DFT results

With PBEsol on HSE06 geometries, we obtain for a Sc–F defect pair (ScHf–FO) in ordered Hf0.5Zr0.5O2 [Pc] (polar orthorhombic phase, Hf and Zr in alternate (001) planes, charge -1, spin 1/2, on the O site with 2 Hf and 1 Zr at a mean 2.11 Å, about C1 symmetry) a net spin magnetization summed over all F sites of 0.01 electrons, a net spin magnetization summed over all Hf sites of 0.14 electrons, a net spin magnetization summed over all O sites of 0.30 electrons, a net spin magnetization summed over all Sc sites of 0.00 electrons and a net spin magnetization summed over all Zr sites of 0.54 electrons.
Calculations on a Zr–F defect pair (ZrSi–FO) in α-quartz silicon dioxide (charge 0, spin 1/2, about C1 symmetry) with r²SCAN on HSE06 geometries (remark: this charge is never the stable one) yield a net spin magnetization summed over all F sites of 0.10 electrons, a net spin magnetization summed over all O sites of 0.23 electrons, a net spin magnetization summed over all Si sites of 0.19 electrons and a net spin magnetization summed over all Zr sites of 0.47 electrons.
With HSE06 hybrid DFT, we obtain for F on O's site next to N on O's site in HfO2 [Pca21] (charge +1, spin 1/2, on the O site with 3 Hf at a mean 2.10 Å and the O site with 3 Hf at a mean 2.10 Å, about C1 symmetry) (remark: the electron may be partly the host's own) a net spin magnetization summed over all F sites of 0.00 electrons, a net spin magnetization summed over all Hf sites of -0.01 electrons, a net spin magnetization summed over all N sites of 0.84 electrons and a net spin magnetization summed over all O sites of 0.17 electrons.
Calculations on a Fe–F defect pair (FeGa–FO) in beta-gallia [C2/m] (charge 0, spin 2, on the O site with 3 Ga at a mean 1.91 Å and the Ga site with 6 O at a mean 2.00 Å, about C1 symmetry) with PBEsol on HSE06 geometries yield a net spin magnetization summed over all F sites of 0.04 electrons, a net spin magnetization summed over all Fe sites of 3.64 electrons, a net spin magnetization summed over all Ga sites of -0.01 electrons and a net spin magnetization summed over all O sites of 0.34 electrons.
With HSE06 hybrid DFT, we obtain for a La–F defect pair (LaZr–FO) in zircon-type ZrSiO4 (charge -1, spin 1/2, about Cs symmetry) (remark: this charge is never the stable one) a net spin magnetization summed over all F sites of 0.03 electrons, a net spin magnetization summed over all La sites of 0.00 electrons, a net spin magnetization summed over all O sites of 0.19 electrons, a net spin magnetization summed over all Si sites of 0.02 electrons and a net spin magnetization summed over all Zr sites of 0.76 electrons.
With PBEsol on HSE06 geometries, we obtain for a N–F defect pair (NO–FO) in cassiterite (stannic oxide) (charge +1, spin 1/2, about C2v symmetry) a net spin magnetization summed over all F sites of 0.00 electrons, a net spin magnetization summed over all N sites of 0.85 electrons, a net spin magnetization summed over all O sites of 0.17 electrons and a net spin magnetization summed over all Sn sites of -0.02 electrons.
With DD-PBE0 on HSE06 geometries, we obtain for a F–F defect pair (FO–FO) in quartz-type germanium oxide (charge -1, spin 1/2, about C1 symmetry) (remark: this charge is never the stable one) a net spin magnetization summed over all F sites of 0.05 electrons, a net spin magnetization summed over all Ge sites of 0.63 electrons and a net spin magnetization summed over all O sites of 0.32 electrons.
Calculations on a F–Mn defect pair (F_i–Mn_Ga) in wurtzite gallium(III) nitride [P63mc] (charge +2, spin 1/2, about Cs symmetry) with HSE06 hybrid DFT (remark: may be spin-contaminated) yield a net spin magnetization summed over all F sites of -0.06 electrons, a net spin magnetization summed over all Ga sites of 0.05 electrons, a net spin magnetization summed over all Mn sites of 1.72 electrons and a net spin magnetization summed over all N sites of -0.71 electrons.